DFT results

## AgCoS2 (space group No. 166)
r2SCAN+rVV10 results
formation energy per atom: -0.41 eV per atom

## Na2PdH2 (space group I4/mmm)
r²SCAN results
formation energy per atom: -0.33 eV per atom

## WReOs2B2 (space group No. 156)
r²SCAN results
formation energy per atom: -0.19 eV per atom

## Cs2Zn3TeS3 (space group No. 14)
HSEsol results
formation energy per atom: -1.04 eV per atom